Computed values

Calculations on Co1 Ru3 (space group #12) with PBEsol+SOC yield a calculated band-gap energy of 0.00 eV.

Calculations on Co2 Pd1 Sc3 (space group #123) with DFT-HSE06 yield a calculated band-gap energy of 0.00 eV.